formula  space group  case  functional  remark  result
SiO2 film on Si3N4  -  Si atom (bonded to 2 O at 1.60 to 1.62 Å and 2 N at 1.67 to 1.80 Å; bonded to the added O; 0.8 Å into the amorphous Si3N4 from the interface) at a Si dangling bond (backed by two N and one O) with added O (charge -1; 0.1 Å into the amorphous Si3N4 from the interface) in a stack  PBEsol ΔSCF on HSE06 geometries  atoms' shifts narrowly missed their lab check; one small model of the interface; a lower structure may be missing; the frozen core made Si's shifts 12% too large in test molecules  core-level Si 2p binding-energy shift (relative to the mean line inside the amorphous Si3N4 without the defect) 0.18 eV; initial-state part of the Si 2p shift (relative to the mean line inside the amorphous Si3N4 without the defect) -0.22 eV; final-state (screening) part of the Si 2p shift (relative to the mean line inside the amorphous Si3N4 without the defect) 0.40 eV
reaction Ni(tmeda)Cl2* → Ni(tmeda)Cl* + Cl* on Ni/Si-terminated NiSi(111) precovered with 3.9 I per nm²  -  1.54 nm² cell, tmeda: tetramethylethylenediamine  RPBE//rev-vdW-DF2  may be bound too weakly, as this method favours another spin; the reactant is unbound in this method, so this means little  activation barrier from the adsorbed reactant 0.26 eV
a-InGaZnO (In:Ga:Zn = 2:3:1)  -  O atom (bonded to 3 In and 1 Zn at 1.96 to 2.20 Å), sample 7, generated by quenching, no defect introduced  r²SCAN with semicore states  such values missed their lab check; a learned potential made the glass  quadrupole coupling C_Q of ¹⁷O -2.44 MHz
a single Zn adatom on 4H-SiC(0001), with one H on each top Si atom  -  -  r²SCAN+rVV10  -  distance to the nearest H atom (at the easiest hop's saddle) 3.08 Å; height above the clean surface's outermost atom (at the easiest hop's saddle) 2.63 Å; Bader charge (at the easiest hop's saddle) 0.02 e; magnitude of its Hirshfeld spin moment (at the easiest hop's saddle) 0.00 μB
α-cristobalite SiO2(101) with 4.9 single silanols per nm²  -  band of the O-H stretch of OH bonded to Si (one mode per cell) at the reacting site after the step O-HfI3* + H → O-HfI2* + HI (earlier: HfI4 binds at O-H and loses I as HI), 1.6 nm² cell  rev-vdW-DF2  the product may have lower forms  mean length of the stretching bonds 0.972 Å
cubic AlAs  -  substitutional C impurity at the As site paired with an As vacancy, charge 0, Cs symmetry, local vibrational mode: the highest of 11 found about its light atoms, mainly a stretch of Al-C  HSE06 at r²SCAN's lattice  the defect has a further local mode, which wasn't calculated  harmonic wavenumber (64-site cell, one k-point) 700 cm-1
amorphous InGaZnO4 with 6.9 OH per nm²  -  band of the Ga-O stretch of OH bonded to Ga and In (one mode per cell) at the reacting site after the step O-MoO2Cl* + H2O → O-MoO2(OH)* + HCl (earlier: MoO2Cl2 binds at O-H and loses Cl as HCl), 1.2 nm² cell  rev-vdW-DF2  such values missed their lab check in r2SCAN+rVV10; one small patch, and a learned potential made the glass; the product may have lower forms  harmonic wavenumber 517 cm-1
amorphous In-Zn-O with In:Zn = 2:1  -  In atom (bonded to 6 O; to 5 O without the defect; 2.83 Å from the defect) at an O vacancy holding one H (charge +1; as H on metal; the missing O was bonded to 4 In; nearest metals In at 1.9 Å, In at 2.4 Å, In at 2.4 Å, In at 2.8 Å and Zn at 3.5 Å)  LAK on r²SCAN geometries  such values missed their lab check, which had only other elements; a learned potential made the glass  quadrupole coupling C_Q of ¹¹⁵In 373 MHz
bixbyite Y2O3  -  substitutional Ge impurity at the Y site paired with a native O interstitial, charge +2, spin 1/2, on the Y site with 6 O at a mean 2.28 Å, about C1 symmetry, nucleus: O with 1 O at 1.44 Å and 3 Y at 2.25 to 2.39 Å, 3.45 Å from the atom with the most spin  r²SCAN on HSE06 geometries  -  quadrupole coupling eQVzz/h of ¹⁷O -18.5 MHz; net spin on the atom (in its Voronoi cell) 0.036 electrons
a-InGaZnO (In:Ga:Zn = 3:1:1)  -  O atom (bonded to 2 In and 1 Ga; to 3 In and 1 Ga without the defect; 3.05 Å from the defect) at an O vacancy holding one H (charge +1; as H on metal; the missing O was bonded to 1 In and 2 Ga; nearest metals Ga at 1.9 Å, Ga at 2.2 Å, In at 2.8 Å, In at 3.4 Å and In at 3.5 Å)  LAK on r²SCAN geometries  such values missed their lab check; a learned potential made the glass  quadrupole coupling C_Q of ¹⁷O 3.45 MHz
MoC (molybdenum carbide)  P-6m2  Os diffusing by the vacancy mechanism, replacing carbon, with a carbon-site vacancy as its partner  DFT (r2SCAN)  not checked against measurements; activation energies built on it missed their lab check  migration barrier (within the (001) plane) 3.27 eV; upper bound on the migration barrier (in all three dimensions) 4.49 eV; top of the highest hop in which the guest moves (above the lowest guest-vacancy pair) 3.27 eV
vitreous Ta2O5  -  reaction Ta-O + H2S → Ta-SH + H-O of one molecule with one Ta-O bond, a single typical 1.9 Å bond between the attacked Ta (bound to 6 O) and the leaving O (bound to 2 Ta, bond angle 141°)  transition-state theory on r²SCAN+rVV10  not checked against measurements; a learned potential made the glass; other bonds change too; the search is unsure in glasses with a metal; the attacked bond doesn't fully break; no tunnelling or back reaction  log10 of the rate constant in s⁻¹ (once the molecule is beside the bond, 400 °C) 9.7; log10 of the rate per bond in s⁻¹ (in equilibrium with the gas at 1 bar, 400 °C) -13.0; log10 of the rate constant in s⁻¹ (once the molecule is beside the bond, 900 °C) 11.2; log10 of the rate per bond in s⁻¹ (in equilibrium with the gas at 1 bar, 900 °C) -5.6